monoclinic AcTl2Na3O6 (C2/m, #12) was studied in r²SCAN, where its formation energy equals -1.67 eV/atom.
Within r²SCAN, Pd2Au2Zn7 (C2/m) is found to have an absorption of a small sphere in water (400 to 700 nm) of 17 μm²/μm³ and an absorption of a small sphere in water (700 to 1350 nm) of 2.7 μm²/μm³.
tetragonal Cu3Ni4Fe (I4/mmm, #139) was studied in r²SCAN, where its mean Bader charge (Fe) equals 0.51 e, its mean Bader charge (Ni) equals -0.12 e and its mean Bader charge (Cu) equals -0.01 e.
monoclinic Fr2GeS3 (C2/m, #12) was studied in r2SCAN+rVV10, where its electrons per atom (filled shells, Ge 4s) equals 1.2, its band centre from the valence band top (filled shells, Ge 4s) equals -9.51 eV, its electrons per atom (filled shells, Ge 4p) equals 2.2, its electrons per atom (filled shells, S 3p) equals 4.9 and its band centre from the valence band top (filled shells, S 3p) equals -1.38 eV.
Within r²SCAN, tetragonal Ga4InAu3Sr2 (P-4m2, #115) is found to have a bulk modulus of 72 GPa.
tetragonal AgTeOF3 (P42/n, #86) was studied in r²SCAN, where its electron mass (in the ab plane) equals 4.8 m_e and its electron mass (along c) equals 2.7 m_e.
trigonal Zn2SrTl3F9 (P-3m1, #164) was studied in r²SCAN, where its distance to the next valence band equals 0.25 eV.
Cs2CoAuI6 (Fmmm) was studied in r2SCAN+U+rVV10, where its nearest neighbours (Co–I) equals 2.60 Å, its nearest neighbours (Au–I) equals 2.66 Å and its nearest neighbours (Cs–I) equals 4.08 Å.